{"formula": "Ti2NbZn", "sg": "P4/mmm", "case": "vanadium substituting for Nb, 1 in 8", "xc": "r2SCAN", "ΔE_sub [eV]": 0.29}
{"formula": "Nb6NiCu", "sg": "I4/mmm", "case": "(1 0 0)-oriented surface, 9.3 Å film", "xc": "HSE06", "remark": "doubtful: it includes the strain energy of another functional's geometry", "surface energy σ [J/m2]": 2.25}
{"formula": "La2Rh", "sg": "R-3m", "case": "(11-20) surface, 8.5 Å film", "xc": "PBEsol", "electronic DOS in a window of about ±0.2 eV centered on the Fermi energy [states/eV per atom]": 1.210}
{"formula": "Hf2Mo3Ge4", "sg": "P21/c", "case": "Ga substituting for Ge (next to 1 Ge, 3 Hf and 5 Mo), 1 in 16", "xc": "r2SCAN", "ΔE_sub [eV]": -0.21}
{"formula": "MnCu3In4", "sg": "I4/mmm", "xc": "PBEsol", "calculated density [g/cm^3]": 8.940, "avg. NN distance rNN [Å]": 2.773, "cell length a [Å]": 6.249, "cell length c [Å]": 6.704, "average distance from Mn to its 12 nearest neighbors [Å]": 2.890, "average distance from Cu to its 12 nearest neighbors [Å]": 2.890}
{"formula": "Ta3Nb4", "sg": "I4/mmm", "xc": "BEEF-vdW", "remark": "doubtful: it includes the strain energy of another functional's geometry", "enthalpy of formation [eV atom⁻¹]": 0.00}
{"formula": "KLiZnTe2", "sg": "C2/m", "case": "(1 0 0)-oriented surface, 12.0 Å film", "xc": "SevenNet-0 (machine-learned potential)", "surface energy σ [J/m2]": 0.23}
{"formula": "RuSe2", "sg": "C2/m", "case": "2D form, 1 layer", "xc": "SG4", "conduction band minimum below the vacuum level [eV]": 4.19}
{"formula": "Ge2ZrF8", "sg": "C2/m", "case": "2D form, 2 layers", "xc": "vdW-DF2", "cleaving energy [J/m2]": 0.38}
{"formula": "CaLaPd2As2", "sg": "P-3m1", "xc": "r2SCAN", "volume per atom [Å3/atom]": 21.9}
{"formula": "W2SeTe3", "case": "sheet", "xc": "TM", "remark": "doubtful", "conduction band minimum below the vacuum level [eV]": 3.84}
{"formula": "RhNiP", "sg": "P4/nmm", "case": "(1 0 0)-oriented surface, 8.7 Å film", "xc": "LDA", "electronic DOS in a window of about ±0.2 eV centered on the Fermi energy [states/eV per atom]": 0.456}
{"formula": "YMnAu4", "case": "thin (110)-oriented layer, about 8 Å thick, with Ag for the outermost Au", "xc": "HSE06", "electronic DOS in a window of about ±0.2 eV centered on the Fermi energy [states/eV per atom]": 0.436, "maximum site-projected spin moment [μB]": 4.533}
{"formula": "Ca3MnN3", "sg": "Cmcm", "case": "O substituting for N (5-fold site), 1 in 12", "xc": "PBEsol", "ΔE_sub [eV]": -2.61}
{"formula": "BaAg2", "sg": "P6/mmm", "case": "(11-20)-oriented surface, 14.4 Å film", "xc": "PBEsol", "calculated band gap Eg [eV]": 0.00}
{"formula": "TeO3", "sg": "R-3c", "case": "P substituting for O, 1 in 24", "xc": "r2SCAN", "cell length c [Å]": 13.56, "mean distance between the dopant and its 2 nearest neighbours [Å]": 1.578, "lattice volume change on a per-atom basis [%]": 10.00}
{"formula": "Ag2BiSbSe4", "sg": "Imma", "case": "Te substituting for Se (next to 3 Ag, 1 Bi and 2 Sb), 1 in 16", "xc": "HISS", "calculated maximum gap around the Fermi energy [eV]": 0.821, "calculated HOMO-LUMO energy gap ΔEHL [eV]": 0.821}
{"formula": "La2Ni4GaSi3", "sg": "P-4m2", "case": "neutral Si monovacancy (4-fold site), 30-atom cell", "xc": "LDA", "electronic DOS in a window of about ±0.4 eV centered on the Fermi energy [states/eV per atom]": 0.777}
{"formula": "Sc4GeAsTe2", "sg": "P2/m", "xc": "HSE06", "electronic DOS in a window of about ±0.4 eV centered on the Fermi energy [states/eV per atom]": 0.278}
{"formula": "Ta5CN4", "sg": "P-6m2", "case": "B substituting for N (site 2 of 2), 1 in 16", "xc": "PET-MAD-S 1.6 (machine-learned potential)", "ΔE_sub [eV]": 2.23}
{"formula": "KTl", "sg": "Cmce", "case": "neutral K monovacancy (next to 4 K and 6 Tl), 24-atom cell, Tl-rich", "xc": "HSE06", "remark": "doubtful: it includes the strain energy of another functional's geometry", "E_form [eV]": 0.69}
{"formula": "Sc4BiSe2", "sg": "P21/m", "case": "Sb substituting for Bi, 1 in 4", "xc": "PET-OMAD-S (machine-learned potential)", "ΔE_sub [eV]": -0.57}
{"formula": "Y2Ni2Cu3", "sg": "C2/m", "case": "(1 0 0)-oriented surface, 8.8 Å film", "xc": "BEEF-vdW", "calculated band gap Eg [eV]": 0.00}
{"formula": "YRh2Sn", "sg": "P63/mmc", "case": "(10-10)-oriented surface, 7.7 Å film", "xc": "r2SCAN", "electronic DOS in a window of about ±0.2 eV centered on the Fermi energy [states/eV per atom]": 0.759}